Simulation summary

thermal ALD of CoSi on Co/Si-terminated CoSi(100) from CoCp2, then SiH3Cl, doses: 10 Pa for 2 s then 100 Pa for 10 s, with 5 s purges by a mean-field microkinetic model on optB88-vdW//rev-vdW-DF2 (worse than guessing on published processes) (remark: this model missed its lab check; growth from the precursor alone may be false; the model has no sink for the precursor's carbon, so any that stays limits growth; some by-products' volatility is assumed; no growth of CoSi, with solid SiC favoured; that may be false, as this functional puts deposition too far uphill) => net Co deposition per ALD cycle at 200 °C 0.00 atoms/nm², net Si deposition per ALD cycle at 200 °C 0.00 atoms/nm², net Co deposition per ALD cycle at 300 °C 0.00 atoms/nm², net Si deposition per ALD cycle at 300 °C 0.0053 atoms/nm²
two-step (AB) thermal ALD of Co on single-crystal Co(0001), A = Co(CO)3(NO), B = O2, doses: 10 Pa for 2 s then 100 Pa for 10 s, with 5 s purges by a mean-field microkinetic model on RPBE//rev-vdW-DF2 (worse than guessing on published processes) (remark: this model missed its lab check; the growth of metal is probably false, as such processes give oxides; the model has no sink for the precursor's carbon, so any that stays limits growth; no growth of Co, with solid Co3O4 favoured; that may be false, as this functional puts deposition too far uphill) => net Co deposition per ALD cycle at 100 °C 0.00 atoms/nm²
Co2(CO)8/SiH3N(CH3)2 thermal ALD of CoSi2 (Co2(CO)8 dosed first) on Co/Si-terminated CoSi2(110), doses: 10 Pa for 2 s then 100 Pa for 10 s, with 5 s purges by a mean-field microkinetic model on r2SCAN+rVV10//rev-vdW-DF2 (worse than guessing on published processes) (remark: this model missed its lab check; growth from the precursor alone may be false; the model has no sink for the precursor's carbon, so any that stays limits growth; saturation is unsure, as dense layers rebuild the surface; unlimited, CVD-like growth from an endless supply of gas, with solid C favoured) => net Co deposition per ALD cycle at 400 °C 0.29 atoms/nm², net Si deposition per ALD cycle at 400 °C 0.58 atoms/nm²